Crystal; Symmetry; Theory; Remark; Formation energy from the elements [eV atom⁻¹]; experiment
AgW4; #87; DFT-PBE; -; 0.48; -
WSiC2; #156; MACE-MPA-0 (machine-learned potential); -; 0.09; -
H12CrP4Cl2I; #12; DFT-PBEsol; -; -0.26; -
SiC; #8; LAK; doubtful: it includes the strain energy of another functional's geometry; 0.42; SiC (cubic, beta, F-43m): formation enthalpy -65.3 kJ/mol (298.15 K)